r²SCAN ΔSCF run on amorphous multicomponent oxide with In, Ga and Zn cations in a mole ratio of 3:1:1, Zn atom (neighbours O at 2.03, 2.06, 2.09, 2.12 and 2.22 Å; nearest metal In at 3.07 Å), defect-free, quenched sample 6 (remark: not checked against measurements; a learned potential made the glass) finished: Zn 2p core-level binding energy shift relative to the Zn average in the defect-free film = 0.16 eV
LAK ΔSCF on r²SCAN geometries run on In-Zn-O in the amorphous phase (In:Zn at. ratio 1:3), Zn atom (neighbours O at 1.95, 2.00, 2.14 and 2.19 Å; H at 1.65 Å; nearest metal Zn at 2.79 Å; 1.65 Å from the defect) at interstitial H (charge -1; as H on metal; nearest metals Zn at 1.7 Å, Zn at 1.8 Å, Zn at 2.4 Å, Zn at 3.0 Å and Zn at 3.3 Å) (remark: not checked against measurements; a learned potential made the glass; it may ionize in a larger cell; usually not the lowest form at this charge; without the cell's charged background, about 0.2 eV higher per unit of positive charge) finished: Zn 2p core-level binding energy shift relative to the Zn average in the defect-free film = -0.81 eV
HSE06 ΔSCF on r²SCAN geometries run on amorphous In-Zn oxide (In:Zn = 1:2), Zn atom (neighbours O at 1.91, 1.95, 1.96 and 2.07 Å; nearest metal Zn at 2.78 Å), defect-free, quenched sample 4 (remark: not checked against measurements; a learned potential made the glass) finished: Zn 2p core-level binding energy shift relative to the Zn average in the defect-free film = -0.05 eV
HSE06 ΔSCF on r²SCAN geometries run on amorphous multicomponent oxide with In, Ga and Zn cations in a mole ratio of 5:1:6, Zn atom (neighbours O at 1.93, 1.94, 1.96 and 1.98 Å; nearest metal Zn at 2.81 Å), defect-free, quenched sample 7 (remark: not checked against measurements; a learned potential made the glass) finished: Zn 2p core-level binding energy shift relative to the Zn average in the defect-free film = -0.10 eV
HSE06 ΔSCF on r²SCAN geometries run on amorphous multicomponent oxide with In, Ga and Zn cations in a mole ratio of 3:2:1, Zn atom (neighbours O at 1.94, 1.94, 1.99 and 2.12 Å; nearest metal Ga at 3.03 Å), defect-free, quenched sample 3 (remark: not checked against measurements; a learned potential made the glass) finished: Zn 2p core-level binding energy shift relative to the Zn average in the defect-free film = 0.19 eV
r²SCAN ΔSCF run on Ga-Zn-O in the amorphous phase (Ga:Zn at. ratio 1:1), Zn atom (with a share of the trapped electrons; neighbours O at 1.90, 2.03 and 2.11 Å; nearest metal Ga at 2.43 Å; 2.58 Å from the defect) at an O vacancy holding one H (charge -1; as H on metal; the missing O was bonded to 1 Ga and 3 Zn; nearest metals Zn at 1.7 Å, Zn at 1.9 Å, Ga at 2.2 Å, Zn at 2.6 Å and Ga at 3.2 Å) (remark: not checked against measurements; a learned potential made the glass; metals trap two of the electrons; without the cell's charged background, about 0.2 eV higher per unit of positive charge) finished: Zn 2p core-level binding energy shift relative to the Zn average in the defect-free film = 0.07 eV
HSE06 ΔSCF on r²SCAN geometries run on a-InGaZnO4 (low density, 5.53 g/cc), Zn atom (neighbours O at 1.91, 1.99 and 2.06 Å; H at 1.63 Å; nearest metal Zn at 2.71 Å; 1.63 Å from the defect) at an O vacancy holding one H (charge -1; as H on metal; the missing O was bonded to 3 In and 1 Zn; nearest metals Zn at 2.1 Å, In at 2.3 Å, In at 2.5 Å, In at 2.5 Å and In at 2.8 Å) (remark: not checked against measurements; a learned potential made the glass; it may ionize in a larger cell; metals trap two of the electrons, and in HSE06 such forms are almost never as stable as charge +1; without the cell's charged background, about 0.2 eV higher per unit of positive charge) finished: Zn 2p core-level binding energy shift relative to the Zn average in the defect-free film = 0.24 eV